Calculated properties

We ran r2SCAN+rVV10 on PaSeBr2 [No. 11] and found that its band centre from the valence band top (filled shells, Br 4p) is -3.51 eV.
We ran r2SCAN+rVV10 on USc3Na4Te8 [No. 166] and found that its band centre from the valence band top (filled shells, Te 5s) is -11.40 eV, its electrons per atom (filled shells, Te 5p) is 4.8 and its band centre from the valence band top (filled shells, Te 5p) is -3.00 eV.
When CrInS3 [No. 36] is calculated with r2SCAN+rVV10, the band centre from the valence band top (filled shells, S 3p) is -2.72 eV.
When NpAuSrTe3 [No. 63] is calculated with r2SCAN+rVV10, the band centre from the valence band top (filled shells, Te 5s) is -11.28 eV, the electrons per atom (filled shells, Te 5p) is 4.7 and the band centre from the valence band top (filled shells, Te 5p) is -2.75 eV.
We ran r2SCAN+U on Cs2KPuCl6 [P21/c] and found that its band centre from the valence band top (filled shells, Pu 5f) is -0.54 eV, its electrons per atom (filled shells, Cl 3p) is 5.6 and its band centre from the valence band top (filled shells, Cl 3p) is -2.63 eV.
When ZnGe2Cl6 [No. 15] is calculated with r2SCAN+rVV10, the band centre from the valence band top (filled shells, Cl 3p) is -2.64 eV.
When MnLuCsS3 [No. 63] is calculated with r2SCAN+rVV10, the band centre from the valence band top (filled shells, Mn 3d) is -2.38 eV, the electrons per atom (filled shells, S 3p) is 4.9 and the band centre from the valence band top (filled shells, S 3p) is -2.39 eV.
We ran r2SCAN+rVV10 on CsTb2Ag3Te5 [Cmcm] and found that its band centre from the valence band top (filled shells, Te 5s) is -11.17 eV, its electrons per atom (filled shells, Te 5p) is 4.8 and its band centre from the valence band top (filled shells, Te 5p) is -2.55 eV.
We ran r2SCAN+rVV10 on TlLuGeTe3 [P21/m] and found that its band centre from the valence band top (filled shells, Te 5p) is -2.29 eV.
We ran r2SCAN+rVV10 on In5CuSe8 [No. 5] and found that its band centre from the valence band top (filled shells, Se 4p) is -3.09 eV.
We ran r2SCAN+rVV10 on Ra2Cu2PuSe5 [C2/m] and found that its band centre from the valence band top (filled shells, Se 4p) is -2.68 eV.
When ZrCuTlTe3 [No. 11] is calculated with r2SCAN+rVV10, the band centre from the valence band top (filled shells, Zr 4d) is -2.88 eV, the electrons per atom (filled shells, Te 5s) is 1.8, the band centre from the valence band top (filled shells, Te 5s) is -11.38 eV, the electrons per atom (filled shells, Te 5p) is 4.5 and the band centre from the valence band top (filled shells, Te 5p) is -2.88 eV.
We ran r2SCAN+U on KPu2Cl7 [Cmmm] and found that its band centre from the valence band top (filled shells, Cl 3p) is -2.60 eV.
When Zn2TlRbCl8 [No. 2] is calculated with r2SCAN+rVV10, the band centre from the valence band top (filled shells, Zn 3d) is -5.02 eV, the electrons per atom (filled shells, Cl 3p) is 5.6 and the band centre from the valence band top (filled shells, Cl 3p) is -1.38 eV.
We ran r2SCAN+rVV10 on GaIn3K2I6 [No. 12] and found that its band centre from the valence band top (filled shells, Ga 4s) is -3.78 eV, its electrons per atom (filled shells, Ga 4p) is 1.0, its electrons per atom (filled shells, I 5p) is 5.4 and its band centre from the valence band top (filled shells, I 5p) is -2.17 eV.
When AlAgRb2Sb2 [No. 72] is calculated with r2SCAN+rVV10, the band centre from the valence band top (filled shells, Sb 5s) is -8.87 eV, the electrons per atom (filled shells, Sb 5p) is 4.2 and the band centre from the valence band top (filled shells, Sb 5p) is -2.08 eV.
We ran r2SCAN+rVV10 on Gd2H2IBr3 [No. 156] and found that its band centre from the valence band top (filled shells, I 5p) is -1.53 eV, its electrons per atom (filled shells, Br 4p) is 5.3 and its band centre from the valence band top (filled shells, Br 4p) is -2.43 eV.
When BaAgTl2Br5 [No. 36] is calculated with r2SCAN+rVV10, the band centre from the valence band top (filled shells, Ba 5p) is -11.92 eV, the electrons per atom (filled shells, Br 4p) is 5.5 and the band centre from the valence band top (filled shells, Br 4p) is -1.85 eV.
We ran r2SCAN+rVV10 on PdAcI [No. 166] and found that its band centre from the valence band top (filled shells, I 5p) is -3.61 eV.
When Bi2GdLi2Na [No. 164] is calculated with r²SCAN, the band centre from the valence band top (filled shells, Bi 6p) is -2.30 eV.
When Sn2Zn2Sb3As [No. 5] is calculated with r2SCAN+rVV10, the band centre from the valence band top (filled shells, Sb 5s) is -9.53 eV, the electrons per atom (filled shells, Sb 5p) is 3.8, the band centre from the valence band top (filled shells, Sb 5p) is -2.79 eV, the electrons per atom (filled shells, As 4s) is 1.7, the band centre from the valence band top (filled shells, As 4s) is -11.34 eV and the electrons per atom (filled shells, As 4p) is 4.0.
We ran r2SCAN+rVV10 on Ta2Ag3K3S8 [No. 15] and found that its band centre from the valence band top (filled shells, S 3p) is -2.45 eV.
When IrSb3S6 [No. 11] is calculated with r2SCAN+rVV10, the band centre from the valence band top (filled shells, S 3p) is -3.71 eV.
When Zn2Si2As3P [No. 5] is calculated with r²SCAN, the band centre from the valence band top (filled shells, As 4p) is -3.05 eV, the electrons per atom (filled shells, P 3p) is 4.1 and the band centre from the valence band top (filled shells, P 3p) is -3.46 eV.